r2SCAN-L predicts that Hf2NiIr [Fm-3m] (remark: doubtful) has a mean magnitude of the group velocity on the Fermi surface of 4.423 10⁵ m/s.